First-principles data

| Crystal | Case | Method | Remark | Result |
|---|---|---|---|---|
| amorphous-phase AlN | reaction Al-N + H2 → Al-H + H-N of one molecule with one Al-N bond, at one 1.79 Å bond picked for a low product, with the attacked Al bonded to 4 N, and the leaving N to 3 Al at angles of 107° and 136° to the bond, in the product | r2SCAN+rVV10 | a learned potential made the glass; other bonds change too; the attacked bond doesn't fully break | Al–N distance (attacked atom to leaving atom) 1.93 Å; distance of the molecule's attacking hydrogen atom from the attacked aluminum atom 1.73 Å; interatomic distance between the reacting molecule's attacking H and the migrating H 3.15 Å; interatomic distance between the departing N and the migrating H 1.03 Å |
| amorphous-phase Al3O3N | reaction Al-N + H2O → Al-OH + H-N of one molecule with one Al-N bond, at one 1.78 Å bond picked as typical, with the attacked Al bonded to 2 O and 2 N, and the leaving N to 4 Al at angles of 94°, 110° and 116° to the bond, with the molecule beside it, before it reacts | r2SCAN+rVV10 | a learned potential made the glass; other bonds change too | Al–N distance (attacked atom to leaving atom) 1.81 Å; Al–O distance (attacked atom to the molecule's O) 2.17 Å; interatomic distance between the reacting molecule's O and the migrating H 1.03 Å; interatomic distance between the departing N and the migrating H 2.57 Å |